spinel MnTi2O4: theory against experiment

### Lattice constant a
| source | value | notes |
|---|---|---|
| DFT (PBEsol) | 8.465 Å | calculated |
| DFT (r2SCAN) | 8.567 Å | calculated |
| PBE+U | 8.651 Å | calculated |
| measured | 8.6 Å | spinel, powder |
| measured | 8.63 Å | spinel, approximate value, from solid solution study |

### Density
| source | value | notes |
|---|---|---|
| DFT (PBE) | 4.52 g/cm³ | calculated |
| DFT (r2SCAN) | 4.56 g/cm³ | calculated |
| DFT (PBEsol) | 4.701 g/cm³ | calculated |
| measured | 4.48 g/cm³ | spinel, X-ray density |
| measured | 4.37 g/cm³ | spinel, pycnometry |